O vacancy in the near-interface region of amorphous Al2O3 on (001)-oriented bixbyite In2O3, 2.5 Å into the bixbyite In2O3 from interface 2, total charge 0, reaction: the O vacancy + H2 → 2 H on its cations by r²SCAN+rVV10 + transition-state theory with a kT/h prefactor (remark: one path at one site in one model; not checked against measurements) -> log10 of the ZPE-corrected forward rate constant in s⁻¹ at 125 °C 10.4, log10 of the ZPE-corrected forward rate constant in s⁻¹ at 400 °C 11.7, log10 kr (s⁻¹, ZPE-corrected, T = 125 °C) -2.2, log10 kr (s⁻¹, ZPE-corrected, T = 400 °C) 4.2
a 6-atom Ag cluster on bare α-Al2O3(0001), lowest form found, unreacted with the surface by rev-vdW-DF2 (remark: the same calculation in r2SCAN+rVV10 missed its lab check; the flat form isn't level) -> per-atom dissociation energy of the supported cluster into isolated adatoms 1.31 eV, adatom detachment energy (one atom, final state an isolated adatom) 2.09 eV, formation energy per atom with respect to bulk metal 0.80 eV, energy released per atom on forming the adsorbed cluster from free gas-phase atoms (positive if exothermic) 1.96 eV, energy required to break up into separate 4- and 2-atom clusters on the surface 1.27 eV, energy required to break up into separate 3- and 3-atom clusters on the surface 2.33 eV
conversion of [Cu(HSO4)(H2O)3] to [Cu(SO4)(H2O)2]⁻ in water by H⁺ dissociation coupled with H2O elimination, ligand, in any protonation state: sulfate by ωB97M-V/SMD//B3LYP-D4 with 12 explicit outer waters (remark: this method missed its lab check; the method's mean absolute error on like measurements is 1.6 log units; a species often fell apart among outer waters) -> acid dissociation exponent at 25 °C 0.1, standard free energy of reaction (ΔG°_r, 25 °C) 0.8 kJ/mol
monoclinic hafnium dioxide, N interstitial defect complexed with a H interstitial defect (N_i–H_i), net spin 1 μB at charge +1 and 0 μB at charge 0, in a metastable form at charge +1 by DFT (r2SCAN) (remark: one charge is never the lowest (negative U); such barriers missed their lab check, and real ones can be far lower) -> classical electron capture barrier at charge +1 from the configuration coordinate diagram 1.03 eV
the gas-phase dissociative electron attachment e⁻ + GaMe2(OH) → GaMe(OH) + CH3⁻ by CCSD(T)//ωB97X-D3(BJ) (remark: not checked against measurements) -> thermochemical threshold at 0 K 3.16 eV
reaction IrCl(CO)3* + AlI2* → Ir(CO)3* + AlClI2* on the Al/Ir-terminated IrAl(110) surface by harmonic transition-state theory on r²SCAN+rVV10//rev-vdW-DF2 (remark: the same calculation in rev-vdW-DF2 missed its lab check on barriers; only an estimate, as no saddle converged) -> log₁₀(k1/s⁻¹), forward step, per site with θ = 1 for each adsorbed reactant, T = 200 °C 13.0, log₁₀(k1/s⁻¹), forward step, per site with θ = 1 for each adsorbed reactant, T = 300 °C 13.1, log₁₀(k1/s⁻¹), forward step, per site with θ = 1 for each adsorbed reactant, T = 400 °C 13.1, base-10 logarithm of the per-site reverse rate constant in s⁻¹ at 300 °C and unit coverages -0.1
α-quartz SiO2 (P3221), vacancy of Si next to interstitial H, charge -3, atom: Si with 5 O at 1.63 to 1.84 Å, 1.8 Å from the defect by DFT (r2SCAN) -> ground-state partial charge on silicon from Bader analysis 3.25 e, change in Si Bader charge relative to the perfect crystal 0.02 e
reduced-density amorphous InGaZnO4 (ρ = 4.75 g cm⁻³), In atom (neighbours O at 2.04, 2.07, 2.14, 2.16 and 2.23 Å; nearest metal Ga at 2.98 Å), defect-free, quenched sample 8 by DFT (r2SCAN) (remark: not checked against measurements; a learned potential made the glass) -> In 1s binding energy shift without final-state effects, relative to the In average in the defect-free film -0.14 eV